* methyl-functionalized amorphous SiO₂ (model of SiOCH) with 2.8 Si-CH₃/nm² and 1.4 OH/nm², reaction O-[C10H23Si]* + Ru(EtCp)2 → O-Ru(EtCp)* + [C10H23Si]EtCp (Ru(EtCp)2 = bis(ethylcyclopentadienyl)ruthenium) at a full inhibitor layer of (dimethylamino)dimethyl(octyl)silane (bound by SiMe2(nOct)(NMe2) + H* → SiC10H23* + C2H7N; 0.7 per nm²), simulation cell cross-section 1.45 nm²: rev-vdW-DF2//r²SCAN+rVV10 (remark: not checked against measurements; one patch of a glass that a learned potential made; the slab may have a lower form) reaction energy from the separated reactants to the adsorbed products 2.77 eV, overall energy change of reaction from isolated reactants to isolated products 3.61 eV
* β-Si₃N₄(0001), surface coverage 6.0 NH₂ nm⁻² and 6.0 NH nm⁻², reaction N-H* + AlMe3 → N-AlMe2* + CH4 (first ligand exchange), periodic surface cell, 1.50 nm²: transition-state theory on r²SCAN+rVV10 (remark: this method missed its lab check on barriers) log10 r (r in s⁻¹ per free site), from the gas phase at 1 Torr and 300 °C 2.0, log10 r (r in s⁻¹ per free site), from the gas phase at 1 Torr and 400 °C 1.6, log10(k/s⁻¹) from the adsorbed state at 100 °C -1.7, log10(k/s⁻¹) from the adsorbed state at 200 °C 1.3, log10(k/s⁻¹) from the adsorbed state at 300 °C 3.3, log10(k/s⁻¹) from the adsorbed state at 400 °C 4.7
* reaction 3 Rh(CH2CHCH2)3(g) + 2 Si2H6(g) → Rh3Si4(s) + 9 CH3CHCH2(g) + 3/2 H2(g): rev-vdW-DF2 (remark: this method missed its lab check, putting depositions too far uphill) electronic energy of reaction -11.70 eV, ΔG at 200 °C with each gas at 1 bar -15.59 eV, ΔG at 300 °C with each gas at 1 bar -16.48 eV, ΔG at 400 °C with each gas at 1 bar -17.35 eV
* a-In–Ga–Zn–O with cation ratio In:Ga:Zn = 2:1:2, Zn atom (bonded to 4 O; 3.69 Å from the defect) at interstitial H (charge -1; as a hydroxyl; nearest metals Zn at 2.6 Å, In at 2.7 Å, In at 2.7 Å, Zn at 2.9 Å and In at 2.9 Å): r2SCAN meta-GGA (remark: not checked against measurements; a learned potential made the glass; it may ionize in a larger cell; metals trap two of the electrons, and in HSE06 such forms are almost never as stable as charge +1; without the cell's charged background, about 0.2 eV higher per unit of positive charge; with the core hole its sign may differ) Zn 1s BE shift (initial state only) vs. mean Zn BE of the defect-free film 0.01 eV, Zn 1s BE shift (initial state only, same atom, defective minus pristine) -0.02 eV